DFT results

Crystal  Space group  Theory  Formation energy per atom [eV per atom]
YbAg2Se2  P-3m1  r²SCAN  -1.0
CaMg5As4  P-3m1  r²SCAN  -0.9
Hf2TiFe2Pd2As4  Pm  r²SCAN  -0.7
TiSnF6  P2/c  r2SCAN+rVV10  -3.2
BaAgScS3  P21/m  r²SCAN  -1.8
Sc6AsP3S2  C2/m  r²SCAN  -1.9
Sc4Pt2Sn  P63/mmc  r²SCAN  -1.0
Na2Gd2MgSi4O12F2  P21/c  r²SCAN  -3.2
AgAl3  Pmmn  r²SCAN  0.0
SrInGaF6  P312  r²SCAN  -3.0
TlSnVI6  P312  r2SCAN+U+rVV10  -0.6
Pr2Pt2In  P4/mbm  r²SCAN  -1.1